First-principles data

Calculations on GaBAs2 in P3m1 with HISS yield a calculated largest gap near EF of 1.246 eV and a calculated gap between the highest occupied and lowest unoccupied levels of 1.246 eV.

With r2SCAN+D3(BJ)-ATM, we obtain for Ge substituting for As (Ge(As)) in Ag₂VAsO₆ in No. 2 (site fraction 1/4) a calculated largest gap near EF of 1.550 eV and a calculated gap between the highest occupied and lowest unoccupied levels of 0.040 eV.